DFT-r2SCAN gives a single interstitial Ni atom in a-SiBCN:H with 8% H (charge 0, mean over cells) (remark: not checked against measurements; the glass is a bond-switching model; the guest binds to a flaw of the glass in some cells; a lower path may be missing) an Em for migration 10 Å away from the lowest-energy site of 2.80 eV.
DD-PBE0 on r²SCAN geometries gives ruthenium interstitial in hydrogenated SiCN glass, 39 at.% hydrogen (charge 0, mean over cells) (remark: not checked against measurements; the glass is a bond-switching model; a lower path may be missing) an Em for migration 10 Å away from the lowest-energy site of 2.73 eV.
DFT-r2SCAN predicts that Co interstitial in a-Al2SiO5 (charge +2, mean over cells) (remark: not checked against measurements; a learned potential made the glass) has an Em for migration 10 Å away from the lowest-energy site of 2.38 eV.
DD-PBE0 on r²SCAN geometries predicts that an extra Ag atom in amorphous SiO2 with one OH group to six Si (charge +1, mean over cells) (remark: not checked against measurements; the glass is a bond-switching model) has an Em for migration 10 Å away from the lowest-energy site of 0.61 eV.